According to PET-OMAD-S (machine-learned potential), a sheet of TaMoTe3Se has an E_mix (reference: TaMoTe4 and TaMoSe4 sheets of the same type) of 9.431 meV atom⁻¹. According to DFT (PBEsol), a 2D sheet of Mo3TeSe5 has a mean nearest-neighbour distance of 2.537 Å, a thickness t measured between outermost atomic centres of 3.539 Å, a lattice parameter a of 5.716 Å, an average distance from Te to its 3 nearest neighbors of 2.692 Å and an average distance from Se to its 3 nearest neighbors of 2.518 Å. At the r2SCAN meta-GGA level, a 2D sheet of ordered Hf0.5Zr0.5VS1.5Se2.5 shows a magnetic moment per atom of 0.2 μB/atom. At the PBE+D3(BJ) level, a 2D sheet of Ga2In4Se5S (No. 8) (thickness 1 layer) shows a calculated minimum direct band gap of 1.719 eV. According to DFT (PBEsol), I substituting for Te in Zn4SSe2Te (Pmm2) (1 in 4) has a lattice parameter a of 4.009 Å, a lattice constant b of 4.067 Å, a c of 11.40 Å, an average bond length at the dopant site (4 nearest neighbors) of 2.780 Å and a volume change per atom of 1.416 %. At the DFT-LDA level, the (11-20) surface of MgZn3O4 (R3m) (4.8 Å film) shows an ionisation energy of 6.1 eV. At the vdW-DF level, Ta substituting for Zr in ZrCl3 (P63/mcm) (1 in 6) (remark: doubtful: it includes the strain energy of another functional's geometry) shows a substitution energy E_sub of 3.1 eV. According to DFT (PBEsol), ordered Na0.75Li0.25F (No. 221) (remark: doubtful: it includes the strain energy of another functional's geometry) has a mixing energy relative to LiF and NaF in the Fm-3m structure of 53.69 meV atom⁻¹. According to PET-OMat-S (machine-learned potential), the (100) surface of PdNiGeSi (Pmn21) (5.0 Å film) has a surface formation energy of 1.1 J m-2. At the DFT-LDA level, the (110) face of B2 nickel monoaluminide (film thickness 6.1 Å) shows a density of electronic states g(E) within roughly 0.2 eV on either side of the Fermi level of 0.542 states/eV per atom. According to MACE-MPA-0 (machine-learned potential), V_Zr^{×} in CuZrSiAs (No. 129) (32 atoms per supercell, pure elements as reference) has a defect formation energy of 3.9 eV. According to SevenNet-0+D3(BJ) (machine-learned potential), ordered HfSn0.5Si0.5O4 (No. 119) has a bulk modulus B_0 of 200 GPa. At the PET-OMat-S (machine-learned potential) level, Sn_In in InGaAlP3 (indium gallium aluminum phosphide) (No. 156) (1 out of 4) shows a substitution energy E_sub of 0.6 eV. According to HSE06@PBE, the (100) face of Li2AgSb (lithium silver antimonide) (No. 63) (film thickness 12.1 Å) has an electron affinity χ of 2.9 eV. At the PBE+D3(BJ) level, a 2D sheet of LiAuI4 (lithium gold iodide) (No. 14) (thickness 1 layer) shows a hole effective mass (harmonic mean over directions) of 0.751 m_e. According to PET-OMat-S (machine-learned potential), the (100) face of intermetallic GaPb2Sn2 (No. 13) (film thickness 12.2 Å) has a surface formation energy of 0.3 J m-2. According to DFT (PBE), a 2D sheet of MnP2SnSe4S2 has a magnetic moment per atom of 0.5 μB/atom. According to DFT (PBEsol), the (100) face of SnSi2 (tin silicide) (No. 139) (film thickness 8.3 Å) has a mean nearest-neighbour distance of 2.631 Å, a separation of the film's two opposite outermost atomic planes of 6.676 Å and a smallest interatomic separation of 2.422 Å. At the DFT (PBEsol) level, the (010) face of FeB-type hafnium monosilicide (film thickness 5.6 Å) shows a density of electronic states g(E) within roughly 0.2 eV on either side of the Fermi level of 0.391 states/eV per atom. At the LAK level, the (010) surface of InGa2Al2As5 (Cm) (8.2 Å film) (remark: doubtful: it includes the strain energy of another functional's geometry) shows a surface formation energy of 0.7 J m-2. At the HSE06 hybrid DFT level, potassium zinc trifluoride fluoroperovskite shows a calculated E_gap of 6.1 eV. At the PET-OMat-S (machine-learned potential) level, ordered RbMgBr1.5I1.5 (No. 187) shows a ΔH_f of -1.5 eV per atom. According to PET-MAD-S 1.6 (machine-learned potential), HfZr2N3 (hafnium zirconium nitride) (No. 12) has a lowest zone-centre optic mode frequency (negative when imaginary) of 102.4 1/cm. According to DFT (PBEsol), the (101) surface of Fe2B (I4/mcm) (4.8 Å film) has a surface formation energy of 3.2 J m-2.